DFT results

At the r²SCAN level, CdN16Nb15 (No. 42) shows a heat of formation of -1.17 eV atom⁻¹.